monoclinic WTi₃O₈ (C2/m, no. 12), under biaxial strain of +1% in the (001) plane by LDA -> net spin moment 0.00 μB per atom
hexagonal LaSb₂As₃ (P6̄m2, no. 187) by GGA-PBE (remark: doubtful) -> electronic density of states near the Fermi level (within about 0.2 eV) 0.336 states/eV per atom
beta′-AgZn, under biaxial strain of -1.5% in the (001) plane by LAK (remark: doubtful) -> strain energy E_s 2.668 meV/atom
orthorhombic TiSn₃Se₈ (Cmmm, no. 65), at 1 gigapascals by r²SCAN (remark: doubtful: the cells may differ in a second way, such as a distortion that only some of them made, so their differences needn't come from the stated change) -> electronic density of states near the Fermi level (within about 0.4 eV) 0.386 states/eV per atom
L12 Pt₃In (Pm3̄m, no. 221), (111)-plane biaxial strain: +1.6%, cell clamped out of plane by GGA-PBEsol -> density of states at the Fermi energy 0.837 states/eV per atom, Fermi velocity averaged over the Fermi surface 3.765 10⁵ m/s, strain energy E_s 11.94 meV/atom, mean in-plane stress σ_∥ (positive = tensile) 7.366 GPa
rhombohedral AlCdInO₄ (R3m, no. 160) by GGA-PBEsol -> mean atomic volume 12.3 Å³/atom
In2Ga2AlAs5 (R3m), -1% uniaxial strain along [1-100] by GGA-PBE -> strain energy E_s 0.695 meV/atom, σ (uniaxial, tension positive) -0.830 GPa
L12 lanthanum tristannide (Pm3̄m, no. 221) by GGA-PBE -> density 7.366 g/cc, ⟨d_NN⟩ 3.404 Å, lattice parameter a 4.815 Å, ⟨d_NN⟩ (Sn site, 12-fold coordination) 3.404 Å [experiment: a = 4.782 Å (ordered Cu3Au type)]